Calculated properties

r2SCAN+rVV10 predicts that cesium beryllium scandium selenide (CsBeScSe3) [No. 63] has a quadrupole coupling size (Be) of 0.340 MHz, a highest NQR line (Be) of 0.178 MHz, a field gradient Vzz (Sc) of 1.63 ×10²¹ V/m², a field gradient's asymmetry (Sc) of 0.24, a quadrupole coupling size (Sc) of 8.68 MHz and a highest NQR line (Sc) of 1.85 MHz.
r²SCAN gives Sc2RuAl intermetallic [No. 123] a quadrupole coupling size (Ru) of 45.2 MHz, a highest NQR line (Ru) of 13.6 MHz, a field gradient Vzz (Al) of -0.24 ×10²¹ V/m², a field gradient's asymmetry (Al) of 0.00, a quadrupole coupling size (Al) of 0.855 MHz and a highest NQR line (Al) of 0.256 MHz.